Computed values

With r2SCAN meta-GGA, we obtain for the (10-11) surface of NiPt in R-3m (ending in half a plane of Ni over Pt) a mean of the two principal surface stresses (tension positive) of 1.9 N/m.
With r2SCAN meta-GGA, we obtain for the (010) surface of Cu2NiF5 in Cmcm (ending in 2 F over 2 Cu) a mean of the two principal surface stresses (tension positive) of 0.0 N/m.
Calculations on a (103)-oriented surface of MoSi2-type PdTi₂ in I4/mmm (outermost layer PdTi2, subsurface PdTi2) with r2SCAN meta-GGA yield a mean of the two principal surface stresses (tension positive) of 1.8 N/m.
Calculations on a (01-12)-oriented surface of Ir₃MnCa₂ in R-3m (outermost layer a half layer of MnIr, subsurface Ca) with r2SCAN meta-GGA yield a mean of the two principal surface stresses (tension positive) of 1.7 N/m.
With r2SCAN meta-GGA, we obtain for a (310)-oriented surface of NiMg₄ in I4/m (outermost layer Mg, subsurface Mg) a mean of the two principal surface stresses (tension positive) of 1.1 N/m.
Calculations on a (310)-oriented surface of Ti₅Te₄ in I4/m (outermost layer Te, subsurface Ti, Te and Ti) with r2SCAN meta-GGA yield a mean of the two principal surface stresses (tension positive) of -0.2 N/m.
Calculations on a (10-11)-oriented surface of Rh₃Er₂Si in R-3m (outermost layer a half layer of Rh, subsurface Er) with r2SCAN meta-GGA yield a mean of the two principal surface stresses (tension positive) of 3.0 N/m.
Calculations on a (110)-oriented surface of Zn₂AuCa₅ in I4/mcm (outermost layer a half layer of Ca₂Au₂, subsurface 2 Ca) with r2SCAN meta-GGA yield a mean of the two principal surface stresses (tension positive) of 0.5 N/m.
With r2SCAN meta-GGA, we obtain for the (010) surface of CaCu2GaF8 in C2/m (ending in 2 F over CaCu2GaF4) a mean of the two principal surface stresses (tension positive) of 1.0 N/m.
Calculations on a (100)-oriented surface of A15 Cr₃Ge (outermost layer a half layer of Cr, subsurface Cr₂Ge) with r2SCAN meta-GGA yield a mean of the two principal surface stresses (tension positive) of -1.9 N/m.
With r2SCAN+rVV10, we obtain for the (011) surface of GeBr2F10 in P21/c (ending in F (out of 3 F) over F, Br, F, F, 2 F (out of 3 F) and BrF) a mean of the two principal surface stresses (tension positive) of 0.1 N/m.
With r2SCAN meta-GGA, we obtain for a (001)-oriented surface of Rh₂LaGe₂ in I4/mmm (outermost layer a half layer of La, subsurface Ge) a mean of the two principal surface stresses (tension positive) of 0.7 N/m.
Calculations on a (110)-oriented surface of TeO₂ in Pmc2₁ (outermost layer O, subsurface TeO) with r2SCAN+rVV10 yield a mean of the two principal surface stresses (tension positive) of 0.6 N/m.
Calculations on a (001)-oriented surface of scheelite-type MoCaO₄ (outermost layer 2 O, subsurface CaMo) with r2SCAN meta-GGA yield a mean of the two principal surface stresses (tension positive) of 1.0 N/m.
With r2SCAN meta-GGA, we obtain for a (100)-oriented surface of In₃Ru in P4₂/mnm (outermost layer a half layer of In, subsurface RuIn₂) a mean of the two principal surface stresses (tension positive) of 0.9 N/m.
With r2SCAN meta-GGA, we obtain for a (100)-oriented surface of GaAu₅Mg in P4/mmm (outermost layer a half layer of MgAu₂, subsurface Au₃Ga) a mean of the two principal surface stresses (tension positive) of 0.8 N/m.
With r2SCAN meta-GGA, we obtain for a (10-12)-oriented surface of Ga₂Mg in P6₃/mmc (outermost layer Ga, subsurface Ga and 2 Mg) a mean of the two principal surface stresses (tension positive) of 0.9 N/m.
With r2SCAN meta-GGA, we obtain for a (10-12)-oriented surface of Sc₃As₂S in P-3m1 (outermost layer Sc₃As₂S, subsurface Sc₃As₂S) a mean of the two principal surface stresses (tension positive) of 1.7 N/m.
Calculations on a (11-20)-oriented surface of wurtzite HgSe in P6₃mc (outermost layer HgSe, subsurface HgSe) with r2SCAN+rVV10 yield a mean of the two principal surface stresses (tension positive) of 0.3 N/m.
With r2SCAN meta-GGA, we obtain for a (001)-oriented surface of Co₂LuGe₂ in I4/mmm (outermost layer a half layer of Lu, subsurface Ge) a mean of the two principal surface stresses (tension positive) of 0.7 N/m.
With r2SCAN meta-GGA, we obtain for a (001)-oriented surface of Ag₂Y in I4/mmm (outermost layer Ag, subsurface Y) a mean of the two principal surface stresses (tension positive) of 1.2 N/m.
Calculations on a (10-10)-oriented surface of AlZrPt₂ in P6₃/mmc (outermost layer a half layer of Al, subsurface Pt₂Zr) with r2SCAN meta-GGA yield a mean of the two principal surface stresses (tension positive) of 0.7 N/m.
With r2SCAN meta-GGA, we obtain for a (011)-oriented surface of Au₂Ca in Imma (outermost layer Au, subsurface CaAu) a mean of the two principal surface stresses (tension positive) of 0.4 N/m.
With r2SCAN meta-GGA, we obtain for a (100)-oriented surface of D03 GaFe₃ (outermost layer a half layer of Fe, subsurface FeGa) a mean of the two principal surface stresses (tension positive) of 1.3 N/m.
Calculations on a (0001)-oriented surface of ErNaSe₂ in R-3m (outermost layer a half layer of Na, subsurface Se) with r2SCAN meta-GGA (remark: 4f levels left out) yield a mean of the two principal surface stresses (tension positive) of -0.5 N/m.
With r2SCAN meta-GGA, we obtain for a (101)-oriented surface of Pt₂Ni in I4/mmm (outermost layer a half layer of Ni, subsurface Pt) a mean of the two principal surface stresses (tension positive) of 2.0 N/m.
With r2SCAN meta-GGA, we obtain for a (100)-oriented surface of AuNi₄Tm in F-43m (outermost layer a half layer of Au, subsurface 2 Ni) a mean of the two principal surface stresses (tension positive) of 1.3 N/m.
Calculations on a (10-17)-oriented surface of SnBi₂Te₄ in R-3m (outermost layer Te, subsurface Bi₂SnTe₂) with r2SCAN+rVV10 yield a mean of the two principal surface stresses (tension positive) of -0.1 N/m.
With r2SCAN meta-GGA, we obtain for a (110)-oriented surface of Cu₃Sr₂ in Cmcm (outermost layer Sr, subsurface Sr and Cu) a mean of the two principal surface stresses (tension positive) of 0.7 N/m.
Calculations on the (11-21) surface of LaRu3B2 in P6/mmm (ending in half a plane of Ru over LaRu2B2) with r2SCAN meta-GGA yield a mean of the two principal surface stresses (tension positive) of 1.8 N/m.
Calculations on a (001)-oriented surface of TaScGe in P4/nmm (outermost layer Sc, subsurface Ge) with r2SCAN meta-GGA yield a mean of the two principal surface stresses (tension positive) of 0.2 N/m.
With r2SCAN meta-GGA, we obtain for a (100)-oriented surface of Zn₅Rh₆Si in Immm (outermost layer Zn5Rh6Si, subsurface Zn5Rh6Si) a mean of the two principal surface stresses (tension positive) of 2.4 N/m.